First-principles data

PBE run on rocksalt mercury(II) selenide in Fm-3m finished: magnetic moment per atom = 0.00 μB/atom
HSE06 run on copper indium selenide in P3m1 finished: computed smallest valence-to-conduction band separation at the same k-point = 0.81 eV [experiment: CuInSe2 (chalcopyrite, I-42d): band gap 1.01 eV (300 K)]
PBEsol run on vulcanite (cupric telluride) finished: mass density = 7.21 g/cm3, Fermi-level density of states = 0.36 per eV per atom [experiment: density 7.09 g/cm³ (orthorhombic, 298 K)]
an independent-particle absorption spectrum (r2SCAN, shifted to HSE06's gap) run on Rb2WNF5 in I4mm, gap: HSE06, wavelength: 589, thickness: 500 finished: computed absorption onset relative to the band gap = 0.44 eV, linear absorption coefficient at a wavelength of 589 nm = 0.00 per μm, theoretical maximum solar cell efficiency for a film 500 nm thick = 0.0 %, refractive index at a wavelength of 589 nm = 1.58, birefringence (λ = 589 nm) = 0.194, Abbe number = 48.8
PBEsol run on AgHCl₃ in Pnma finished: magnetic moment per atom = 0.00 μB/atom
r2SCAN+rVV10 run on RbPd₂Br₅ in C2/c finished: computed band gap = 0.66 eV
HSE06 run on trisodium orthoborate in P2₁/m finished: computed band gap = 3.93 eV
HSE06 run on boron fluoride oxide in P6₃ finished: computed band gap = 10.83 eV
r²SCAN run on BaZn(O2)2 in I-42d finished: ΔHf = -1.34 eV atom⁻¹
r2SCAN+rVV10 run on Pb₂GeSiO₆ in R3 finished: ΔHf = -2.00 eV atom⁻¹
r2SCAN+U run on Fe₃O₃(AsO₄) in R3m finished: largest atomic magnetic moment = 3.86 μ_B, saturation magnetization = 0.00 T, energy of the lowest non-ferromagnetic order relative to the ferromagnetic state = -157 meV per magnetic atom
r²SCAN run on SrCuO2 in Cmcm finished: ΔHf = -1.94 eV atom⁻¹
r²SCAN run on IrTa3S6 in P63/mcm, no spin finished: shear modulus of elasticity = 81.3 GPa, elastic modulus (E) = 200 GPa
r²SCAN run on Na₂SnCl₄ in Imma finished: bulk modulus B = 21 GPa
r²SCAN run on MoGaGe in P3212 finished: ΔHf = -0.14 eV atom⁻¹
r2SCAN+rVV10 run on FeRh₂O₅H in P-3m1 finished: largest atomic magnetic moment = 3.49 μ_B, saturation magnetization = 0.00 T, energy of the lowest non-ferromagnetic order relative to the ferromagnetic state = -363 meV per magnetic atom